Computed values

formula & system & functional & remark & result \\
\hline
outward diffusion of O at the Sc-terminated ScSi(010) surface & axes c < a < b, the most weakly bound atom of an adsorbed layer of 10.3 O atoms/nm² (6 per cell), with the others left on the surface, from its most stable site 2.15 to 4.3 Å deep to that up to 2.15 Å deep & BEEF-vdW + harmonic transition-state theory on rescaled rev-vdW-DF2 geometries and vibrations & not checked against measurements; a whole plane shifted sideways, so it may depend on the slab's size; the saddle leads to a state with a displaced host atom & lg(k/s⁻¹) at 200 °C 5.3; lg(k/s⁻¹) at 300 °C 6.6; lg(k/s⁻¹) at 400 °C 7.5 \\
outdiffusion of nitrogen at the NbSi$_{2}$(10$\bar{1}$2) surface with Si termination & the most weakly bound atom of an adsorbed layer of 4.9 N atoms/nm² (5 per cell), with the others left on the surface, from its most stable site up to 2.15 Å deep to that on the surface & BEEF-vdW + harmonic transition-state theory on rescaled rev-vdW-DF2 geometries and vibrations & not checked against measurements & lg(k/s⁻¹) at 200 °C 7.7; lg(k/s⁻¹) at 300 °C 8.7; lg(k/s⁻¹) at 400 °C 9.3 \\
inward diffusion of O at the stepped Rh(211) surface & the most weakly bound atom of an adsorbed layer of 5.6 O atoms/nm² (4 per cell), with the others left on the surface, from its most stable site up to 2.15 Å deep to that 2.15 to 4.3 Å deep & RPBE + harmonic transition-state theory on rescaled rev-vdW-DF2 geometries and vibrations & not checked against measurements & lg(k/s⁻¹) at 200 °C -6.1; lg(k/s⁻¹) at 300 °C -2.8; lg(k/s⁻¹) at 400 °C -0.4 \\
indiffusion of atomic hydrogen at the silicon/titanium-terminated TiSi(210) surface & axes b < c < a, the most weakly bound atom of an adsorbed layer of 10.3 H atoms/nm² (10 per cell), with the others left on the surface, from its most stable site on the surface to that up to 2.15 Å deep, no tunneling & rev-vdW-DF2 + harmonic transition-state theory & not checked against measurements; the saddle leads to a state with another adatom moved & lg(k/s⁻¹) at 200 °C 6.3; lg(k/s⁻¹) at 300 °C 7.5; lg(k/s⁻¹) at 400 °C 8.3 \\
a-HfAl$_{2}$O$_{5}$ & reaction Al-O + H2 → Al-H + H-O of one molecule with one Al-O bond, at one 1.82 Å bond picked as typical, with the attacked Al bonded to 5 O, and the leaving O to 3 Al at angles of 98° and 132° to the bond & transition-state theory on r2SCAN+rVV10 & not checked against measurements; a learned potential made the glass; other bonds change too; may be several orders of magnitude too high; the search is unsure in glasses with a metal; the attacked bond doesn't fully break; no tunnelling or back reaction & log10 of the rate constant in s⁻¹ from the pre-reaction complex at 25 °C -10.5; log10 of the reaction rate per bond in s⁻¹ at 25 °C, in equilibrium with the gas at 1 bar -38.7 \\
oxygen ingress at the (110) face of tungsten & the most weakly bound atom of an adsorbed layer of 5.3 O atoms/nm² (3 per cell), with the others left on the surface, from its most stable site on the surface to that up to 2.15 Å deep & RPBE + harmonic transition-state theory on rescaled rev-vdW-DF2 geometries and vibrations & not checked against measurements; the saddle leads to a state with another adatom moved & lg(k/s⁻¹) at 200 °C -32.7; lg(k/s⁻¹) at 300 °C -24.8; lg(k/s⁻¹) at 400 °C -19.2 \\
hydrogen ingress at the (10$\bar{1}$1) face of ruthenium & 1.5 H atoms/nm², from its most stable site on the surface to that up to 2.15 Å deep, no tunneling & RPBE + harmonic transition-state theory on rescaled rev-vdW-DF2 geometries and vibrations & the same calculation in rev-vdW-DF2 missed its lab check & lg(k/s⁻¹) at 200 °C -3.6; lg(k/s⁻¹) at 300 °C -0.7; lg(k/s⁻¹) at 400 °C 1.3 \\
a-GeSe & reaction Ge-Ge + H2S → Ge-SH + H-Ge of one molecule with one Ge-Ge bond, at one 2.59 Å bond picked for a low transition state, with the attacked Ge bonded to 3 Se and 1 Ge, and the leaving Ge to 2 Se and 2 Ge at angles of 95°, 100° and 168° to the bond & transition-state theory on r2SCAN+rVV10 & not checked against measurements; a learned potential made the glass; other bonds change too; may be several orders of magnitude too high; a higher saddle may lie on the way; no tunnelling or back reaction & log10 of the rate constant in s⁻¹ from the pre-reaction complex at 25 °C -3.8; log10 of the reaction rate per bond in s⁻¹ at 25 °C, in equilibrium with the gas at 1 bar -14.3 \\
B out-diffusion at the Si/Ti-terminated C54-TiSi$_{2}$(131) surface & axes a < b < c, 1.4 B atoms/nm², from its most stable site 2.15 to 4.3 Å deep to that up to 2.15 Å deep & RPBE + harmonic transition-state theory on rescaled rev-vdW-DF2 geometries and vibrations & not checked against measurements; the saddle leads to a state with a displaced host atom & lg(k/s⁻¹) at 200 °C 7.3; lg(k/s⁻¹) at 300 °C 8.3; lg(k/s⁻¹) at 400 °C 9.0 \\
a-InGaZnO$_{4}$ & reaction Ga-O + NH3 → Ga-NH2 + H-O of one molecule with one Ga-O bond, at one 1.91 Å bond picked for a low transition state, with the attacked Ga bonded to 5 O, and the leaving O to 2 Ga and 1 In at angles of 104° and 105° to the bond & transition-state theory on r2SCAN+rVV10 & not checked against measurements; a learned potential made the glass; other bonds change too; may be several orders of magnitude too high; the search is unsure in glasses with a metal; includes the molecule's move from another atom, where it may react more easily; rough, as the saddle's unstable mode wasn't resolved; no tunnelling or back reaction & log10 of the rate constant in s⁻¹ from the pre-reaction complex at 25 °C -4.1 \\
out-diffusion of H toward the ferromagnetic Co(0001) surface & the most weakly bound atom of an adsorbed layer of 10.5 H atoms/nm² (5 per cell), with the others left on the surface, from its most stable site up to 2.15 Å deep to that on the surface, no tunneling & r2SCAN+rVV10 + harmonic transition-state theory on rescaled rev-vdW-DF2 geometries and vibrations & not checked against measurements & lg(k/s⁻¹) at 200 °C 10.7; lg(k/s⁻¹) at 300 °C 11.1; lg(k/s⁻¹) at 400 °C 11.4 \\
a-As$_{2}$Se$_{3}$ & reaction Se-Se + H2 → Se-H + H-Se of one molecule with one Se-Se bond, at one 2.37 Å bond picked as typical, with the attacked Se bonded to 1 Se and 1 As, and the leaving Se to 1 Se and 1 As at an angle of 101° to the bond & transition-state theory on r2SCAN+rVV10 & not checked against measurements; a learned potential made the glass; other bonds change too; may be several orders of magnitude too high; no tunnelling or back reaction & log10 of the rate constant in s⁻¹ from the pre-reaction complex at 25 °C -18.0; log10 of the reaction rate per bond in s⁻¹ at 25 °C, in equilibrium with the gas at 1 bar -25.1 \\